First-principles data

HSE06 ΔSCF on r2SCAN+rVV10 geometries gives an In atom (bonded to 3 C, and to O of the surface) of intact adsorbed InMe3 on pristine (-111) facet of m-ZrO2 (coverage 0.75 per nm²) (remark: its lab check passed, but had no case like this; its calibration, in a metal, may not carry over) an EB(In 3d5/2) (adsorbate-free surface E_vac = 0, calibrated to one experimental line) of 448.81 eV.

PBEsol ΔSCF on r2SCAN+rVV10 geometries predicts that an In atom (bonded to 3 Cl, and to 3 Ir of the surface) of intact adsorbed InCl3 on (111) surface of iridium with 25% of its fcc hollows occupied by oxygen in a 2×2 superstructure (coverage 0.98 per nm²) (remark: its lab check passed, but had no case like this; partly dissociated, with a bond stretched by over 18%; its calibration, in a metal, may not carry over) has an In 3d5/2 binding energy (referenced to the Fermi level, calibrated to one measured line) of 444.09 eV.

r2SCAN ΔSCF on r2SCAN+rVV10 geometries gives a surface In atom (bonded to 5 O, and to Cl of the adsorbate; 1.3 Å below the adsorbate-free surface's top heavy atom) beside reacted HfCl4 (split into Cl3Hf (on In and O) and Cl (on In)) on surface-hydroxylated bixbyite-structured In2O3(111) bearing 3.4 bridge-bonded OH per nm² (coverage 0.56 per nm²) (remark: its lab check passed, but had no case like this; its calibration, in a metal, may not carry over; other products may be lower) an EB(In 3d5/2) (adsorbate-free surface E_vac = 0, calibrated to one experimental line) of 448.72 eV.

HSE06 ΔSCF on r2SCAN+rVV10 geometries gives an In atom (in CH3In; bonded to C, and to Cl and Si of the surface) of reacted InMe3 (split into CH3ClIn (with Cl from the slab, on Si) and C2H6 (with no bond to the surface)) on Si0.5Ge0.5(100)-(2×1):Cl with one Cl per dimer atom (coverage 0.82 per nm²) (remark: its lab check passed, but had no case like this; one random arrangement of the alloy; its calibration, in a metal, may not carry over; other products may be lower) an EB(In 3d5/2) (adsorbate-free surface E_vac = 0, calibrated to one experimental line) of 450.32 eV.

r2SCAN ΔSCF on r2SCAN+rVV10 geometries gives an In atom (in C2H6In; bonded to 2 C, and to 2 O of the surface) of the adsorbed product of the step O-H* + InMe3 → O-InMe2* + CH4 on GaAs(110) with one OH on each surface Ga atom and one H on each surface As atom (coverage 0.74 per nm²) (remark: its lab check passed, but had no case like this; the surface is metastable, as it has a lower form; its calibration, in a metal, may not carry over; the product may have lower forms) an EB(In 3d5/2) (adsorbate-free surface E_vac = 0, calibrated to one experimental line) of 448.84 eV.